DFT (PBEsol) gives the (11-20) facet of hexagonal HfMoN2 (space group P-6m2) (4.4-Å-thick slab) a surface energy of 2.59 J m-2.

DFT (PBEsol) gives the (10-10) facet of hexagonal Na2MgSn (space group P6_3/mmc) (13.0-Å-thick slab) a surface energy of 0.76 J m-2.

CHGNet 0.3.0 (machine-learned potential) gives the (10-10) facet of rhombohedral ordered Hf0.5Zr0.5N (space group R-3m) (5.5-Å-thick slab) a surface energy of 1.30 J m-2.

RPBE predicts that the (001) facet of orthorhombic nickel germanide (space group Pnma) (8.6-Å-thick slab) (remark: doubtful: it includes the strain energy of another functional's geometry) has a surface energy of 1.33 J m-2.

DFT (PBE) gives the (11-20) facet of trigonal ordered Mg0.5Zn0.5O (space group P3m1) (8.2-Å-thick slab) (remark: doubtful: it includes the strain energy of another functional's geometry) a surface energy of 1.33 J m-2.

PBE+D3(BJ) predicts that the (100) facet of orthorhombic NaBiS2 (sodium bismuth sulfide) (space group Fdd2) (9.9-Å-thick slab) (remark: doubtful) has a surface energy of 0.75 J m-2.

r2SCAN meta-GGA predicts that the (101) facet of tetragonal Ni2TlS2 (space group I4/mmm) (10.7-Å-thick slab) has a surface energy of 0.44 J m-2.

DFT (PBE) predicts that the (010) facet of orthorhombic TiAlAs (space group Fdd2) (6.7-Å-thick slab) has a surface energy of 1.49 J m-2.

SevenNet-0 (machine-learned potential) gives the (010) surface of ZrTiNbN3 (space group Imm2) (6.6 Å film) a surface energy of 1.12 J m-2.

DFT-LDA predicts that the (11-20) surface of Be2Cd2HgTe5 (space group R3m) (4.3 Å film) has a surface energy of 0.25 J m-2.

DFT (PBEsol) gives the (100) surface of O'3-NaNiO2 (space group C2/m) (5.0 Å film) a surface energy of 0.79 J m-2.

DFT (PBE) predicts that the (010) surface of RbRu2Ge2 (space group Fddd) (10.6 Å film) has a surface energy of 1.14 J m-2.